monoclinic HfO2 (P21/c), Ta on Hf's site next to interstitial N by HSE06 (remark: Ta_Hf–N_i(-2) can rearrange into a lower defect; Ta_Hf–N_i can rearrange into a lower defect) => spin magnetic moment in the -2 charge state 0 μ_B